Computed values

IrN2 (space group No. 14), +1.5% uniaxial strain along [100] by mBJ -> calculated minimum direct band gap 1.259 eV
ordered Ga0.5Al0.5P0.5Sb0.5 (space group No. 115) by r²SCAN -> lattice constant a 4.102 Å, unit cell dimension c 11.65 Å, density ρ 4.226 g/cc, mean nearest-neighbour distance 2.471 Å